DFT results

[PBEsol] AgCu2PSe4 (space group I-42m): lowest zone-center optical phonon frequency (negative if imaginary) = 16.43 1/cm
[r2SCAN+rVV10] Hf3Co2Zn3 (space group P31m): density of states within about 0.4 eV of the Fermi energy = 0.633 states/eV per atom
[r2SCAN] Tl2Cu2ZrS4 (space group C2/m), neutral sulfur vacancy (3-fold site), periodic cell with 27 atoms: displacement d_max of the most displaced host atom = 0.518 angstrom
[PBEsol] Na3Mn2SbO6 (space group C2/m), lead replacing manganese, 1 of 6 replaced: total spin moment per cell = 5 Bohr magnetons, highest spin moment of any atom = 4.254 Bohr magnetons